Computed values

| crystal | system | functional | remark | result |
|---|---|---|---|---|
| amorphous HfO2 with a surface F density of 6.7 nm⁻² | reaction aniline → NHPh* + H* (by N-H scission), supercell area 1.19 nm², p_gas = 10 Pa | transition-state theory on rev-vdW-DF2//r²SCAN+rVV10 | this method missed its lab check on sticking probabilities; includes a rearrangement of the surface; one patch of a glass that a learned potential made; the slab has a lower form; with estimated vibrations | Arrhenius parameter E_a for the rate constant from the adsorbed state at 250 °C 1.21 eV; log10 of the rate constant from the adsorbed state in s⁻¹ at 250 °C 0.9; log₁₀ of the forward reaction rate per surface site (s⁻¹) at 250 °C, back reaction ignored -0.5 |
| hydroxylated monoclinic ZrO2(-111), with 4.5 bridging OH per nm² | reaction O-H* + Zr(NMe2)4 → O-Zr(NMe2)3* + HNMe2 (Zr(NMe2)4 = tetrakis(dimethylamido)zirconium) at a full inhibitor layer of acetic acid (bound by AcOH + OH* → C2H3O2* + H2O; 4.5 per nm²), less one molecule per cell,, 1.33 nm² cell, gas at 10 Pa | transition-state theory on HSE06-D3(BJ)//r²SCAN+rVV10 | not checked against measurements; an unconfirmed saddle; with estimated vibrations | Arrhenius parameter E_a for the rate constant from the adsorbed state at 250 °C 0.02 eV; log10 of the rate constant from the adsorbed state in s⁻¹ at 250 °C 12.9; log10(k_rev/s⁻¹) at 250 °C 12.0; log10 of the reaction probability at 250 °C 0.0 |
| bare (111) face of copper | reaction Co(CO)3(NO) → Co(CO)2(NO)* + CO*, supercell area 0.88 nm², p_gas = 10 Pa | transition-state theory on r²SCAN+rVV10 | this method missed its lab check on sticking probabilities | Arrhenius parameter E_a for the rate constant from the adsorbed state at 250 °C 0.23 eV; log₁₀ of the Arrhenius prefactor for the surface reaction starting from the adsorbed state, in s⁻¹, at 250 °C 14.0; log10 of the rate constant from the adsorbed state in s⁻¹ at 250 °C 11.8; log10(k_rev/s⁻¹) at 250 °C 5.2; log₁₀ of the forward reaction rate per surface site (s⁻¹) at 250 °C, back reaction ignored 4.2 |
| bare W(110) | reaction MoCl5 → MoCl4* + Cl* at a full inhibitor layer of acetylacetone (enol) (bound by Hacac → C5H7O2* + ½ H2; 2.7 per nm²), less one molecule per cell,, 1.48 nm² cell, gas at 10 Pa | transition-state theory on r²SCAN+rVV10 | not checked against measurements; from a constrained structure, not a true saddle; other bonds change too; with estimated vibrations | Arrhenius parameter E_a for the rate constant from the adsorbed state at 400 °C 0.44 eV; log₁₀ of the Arrhenius prefactor for the surface reaction starting from the adsorbed state, in s⁻¹, at 400 °C 13.2; log10 of the rate constant from the adsorbed state in s⁻¹ at 400 °C 9.9; log10(k_rev/s⁻¹) at 400 °C 10.4; log₁₀ of the forward reaction rate per surface site (s⁻¹) at 400 °C, back reaction ignored 4.1 |
| bare TiN(100) | reaction [C2H3O2]* + TiCl4 → Cl* + [C2H3O2]TiCl3* at a full inhibitor layer of acetic acid (bound by AcOH → C2H3O2* + ½ H2; 5.6 per nm²), 1.78 nm² cell, gas at 10 Pa | transition-state theory on rev-vdW-DF2//r²SCAN+rVV10 | not checked against measurements; an unconfirmed saddle; the adsorbed precursor is ionized, so this holds only at about one per cell; with estimated vibrations | Arrhenius parameter E_a for the rate constant from the adsorbed state at 250 °C 0.62 eV; log10 of the rate constant from the adsorbed state in s⁻¹ at 250 °C 5.1; log₁₀ of the forward reaction rate per surface site (s⁻¹) at 250 °C, back reaction ignored -2.4 |
| a-Al2O3 with an OH site density of 7.2 sites/nm² | reaction O-H* + MoO2Cl2 → O-MoO2Cl* + HCl at a full inhibitor layer of benzotriazole (bound by benzotriazole + OH* → C6H4N3* + H2O; 3.6 per nm²), less one molecule per cell,, supercell area 1.11 nm², p_gas = 10 Pa | transition-state theory on r²SCAN+rVV10 | not checked against measurements; one patch of a glass that a learned potential made; the slab has a lower form; with estimated vibrations | Arrhenius parameter E_a for the rate constant from the adsorbed state at 400 °C 0.95 eV; log₁₀ of the Arrhenius prefactor for the surface reaction starting from the adsorbed state, in s⁻¹, at 400 °C 13.2; log10 of the rate constant from the adsorbed state in s⁻¹ at 400 °C 6.1; log10(k_rev/s⁻¹) at 400 °C 11.3; log10 of the reaction probability at 400 °C -2.7 |
| amorphous SiO2 with 4.1 OH per nm² | reaction O-H* + Si2Cl6 → O-Si(SiCl3)Cl2* + HCl, 1.45 nm² cell, gas at 10 Pa | transition-state theory on rev-vdW-DF2//r²SCAN+rVV10 | this method missed its lab check on sticking probabilities; one patch of a glass that a learned potential made; the saddle may be that of another motion; the slab has a lower form | Arrhenius parameter E_a for the rate constant from the adsorbed state at 250 °C 0.78 eV; log10 of the rate constant from the adsorbed state in s⁻¹ at 250 °C 3.8; log10(k_rev/s⁻¹) at 250 °C 1.3; log10 of the reaction probability at 250 °C -7.6 |
| NH2/NH3-terminated AlN(0001), with NH2 on 3/4 and NH3 on 1/4 of the topmost Al atoms | reaction RuCpEt(CO)2 → Ru(C5H5)Et(CO)* + CO (RuCpEt(CO)2 = dicarbonyl(cyclopentadienyl)(ethyl)ruthenium), supercell area 1.00 nm², p_gas = 10 Pa | transition-state theory on ωB97M-V//r²SCAN+rVV10 | r2SCAN+rVV10 missed its lab check on sticking probabilities; a lower path may exist; the polar slab has an unscreened field | Arrhenius parameter E_a for the rate constant from the adsorbed state at 250 °C 1.91 eV; log10 of the rate constant from the adsorbed state in s⁻¹ at 250 °C -4.6; log10(k_rev/s⁻¹) at 250 °C 6.3; log10 of the reaction probability at 250 °C -16.5 |